Calculated properties

tetragonal MgZn3Te4 (space group I-42m) was studied in Boltzmann equation in r²SCAN, where its fraction of the phonon thermal conductivity carried by interband tunneling at 300 K (r2SCAN BTE) equals 0.86 %, its κL anisotropy (max/min) at 300 K from the r²SCAN phonon BTE equals 1.06, its smallest principal value of the lattice thermal conductivity tensor at 300 K from the Boltzmann transport equation with r²SCAN equals 11.96 W/m-K, its mean ratio of phonon line width to phonon frequency at 300 K (DFT-BTE, r2SCAN) equals 0.99 % and its orientation-averaged phonon thermal conductivity at 300 K from r²SCAN Boltzmann transport calculations equals 12.45 W/m-K.